First-principles data

C$_{14}$H$_{12}$N$_{2}$O$_{10}$Zn in P2$_{1}$/c by r2SCAN+rVV10 -> mean atoms-in-molecules (AIM) charge on N -1.33 e, mean atoms-in-molecules (AIM) charge on H 0.38 e, mean atoms-in-molecules (AIM) charge on Zn 1.38 e, mean atoms-in-molecules (AIM) charge on C 0.65 e, mean atoms-in-molecules (AIM) charge on O -1.25 e
TiNi9Si2 in P4/mmm by r2SCAN -> mean atomic volume 10.7 Å^3/atom
Au$_{2}$RbCs$_{3}$H$_{6}$ in P$\bar{3}$m1 by r2SCAN+SOC -> valence-band spin splitting Δ$_{v}$ 0.00 meV, valence-band spin-splitting coefficient α 0.00 eV Å, spin splitting Δ$_{CB}$ 0.00 meV, conduction band spin splitting parameter α$_{c}$ 0.00 eV Å
Zr2VAuN in P4/mmm by r2SCAN -> distance between the nearest vanadium and nitrogen atoms 2.02 Å, distance between the nearest zirconium and nitrogen atoms 2.23 Å, distance between the nearest zirconium and gold atoms 3.01 Å
KHg2AlBr4 in P1 by r2SCAN+rVV10 -> mean atoms-in-molecules (AIM) charge on K 0.86 e, mean atoms-in-molecules (AIM) charge on Hg -0.02 e, mean atoms-in-molecules (AIM) charge on Al 2.36 e, mean atoms-in-molecules (AIM) charge on Br -0.80 e
Na2Cu2SnS4 in C2/m by r2SCAN -> mean atoms-in-molecules (AIM) charge on Na 0.87 e, mean atoms-in-molecules (AIM) charge on Cu 0.45 e, mean atoms-in-molecules (AIM) charge on Sn 1.61 e, mean atoms-in-molecules (AIM) charge on S -1.06 e
Li$_{2}$NaAsSe$_{4}$ in I$\bar{4}$2m by r2SCAN+SOC -> spin-orbit split-off energy 0.21 eV, valence-band spin splitting Δ$_{v}$ 21 meV, valence-band spin-splitting coefficient α 0.26 eV Å, spin splitting Δ$_{CB}$ 0.00 meV
Y4CCl6 in Pbam by HSE06 -> calculated band gap 0.00 eV
Rb2KPu3O12 in R-3m by r2SCAN shifted to the HSE06 gap -> calculated optical absorption onset relative to E$_{g}$ 0.42 eV, direct absorption onset at α = 10 μm⁻¹ 2.98 eV, α$_{dir}$(589 nm) 0.00 per μm, ideal PCE at 0.5 μm absorber thickness (direct transitions only) 5.9 %
Ag$_{2}$RhMg$_{2}$ in Cmmm by r2SCAN -> distance between the nearest magnesium and rhodium atoms 2.66 Å, d$_{NN}$(Ag–Ag) 2.78 Å
PdFeCl$_{6}$ in C2/c by r2SCAN+U+rVV10 -> density of states effective mass of holes 12 m0, effective density of states in the valence band at 300 K 1.1e+21 per cm³, separation of the two highest valence bands in the VBM spin channel 0.00 eV
Cu$_{5}$Cs$_{3}$O$_{4}$ in P2$_{1}$/c by r2SCAN -> mean atoms-in-molecules (AIM) charge on Cs 0.81 e, mean atoms-in-molecules (AIM) charge on Cu 0.46 e, mean atoms-in-molecules (AIM) charge on O -1.18 e